{"compound": "C", "space_group": "Fd-3m", "system": "defect pair of a substitutional B dopant and a substitutional Sn dopant (B_C–Sn_C), charge 0, spin 1/2, about C3v symmetry, nucleus: C with 4 C at 1.52 to 1.55 Å, 5.47 Å from the atom with the most spin, mean of 3 alike", "method": "r²SCAN on HSE06 geometries", "remark": "in a test radical the isotropic part was over 25% off the all-electron value", "isotropic ¹³C hyperfine coupling a [MHz]": 4.48, "axial ¹³C hyperfine coupling b (A∥ = a + 2b) [MHz]": 0.91}
{"compound": "first transition state in the aqueous cleavage of the Si-O bond of SiF-O at a corner of the prism Si6O9, on the edge between its two triangles, whose other corners bear H (a cluster model of SiO2) by HF with H3O⁺", "system": "3 further explicit waters, etchant at 1 mol/L, its parts already together, associative path; at this point: Si-F forms and H transfer", "method": "ωB97M-V/SMD//B3LYP-D4", "Si-O Wiberg bond order (bond to the leaving group)": 0.70, "intrinsic atomic orbital charge on the central Si [e]": 1.97, "intrinsic atomic orbital charge on the leaving O [e]": -1.00, "Si-F Wiberg bond order (forming bond)": 0.19}
{"compound": "isolated W adatom on Nb(110)", "method": "transition-state theory on PBEsol with r²SCAN+rVV10's prefactor", "remark": "the same calculation in r2SCAN+rVV10 missed its lab check on barriers", "rate per path of hopping in the easiest direction (25 °C) [s⁻¹]": 420, "rate per path of hopping in the easiest direction (100 °C) [s⁻¹]": 35000, "rate per path of hopping in the easiest direction (250 °C) [s⁻¹]": 5.4e+06, "rate per path of hopping in the easiest direction (400 °C) [s⁻¹]": 8.9e+07}
{"compound": "wurtzite ZnO(10-10) face after fluorination to 11.9 F atoms per nm²", "system": "reacted F2 (split into 2 × F (on Zn)), coverage 0.75 per nm²", "method": "r²SCAN on r²SCAN+rVV10 geometries", "remark": "the surface is metastable, as it has a lower form; other products may be lower", "shift of the vacuum level by the adsorbate (relative to the adsorbate-free surface) [eV]": -0.24}